Simulation summary

HSE06@PBE run on trigonal BIn2N3 (P3m1) finished: computed smallest direct gap = 1.273 eV
PBE0 run on tetragonal MgScS2I (I-4m2), -0.75% biaxial strain in the (001) plane finished: computed smallest direct gap = 3.956 eV